Computed values

H(ads) on Ir(111) predosed with N to 3.7 atoms per nm², slab cell with a surface area of 1.61 nm² | rev-vdW-DF2 | shortest bond from adsorbate H to surface Ir: 1.60 Å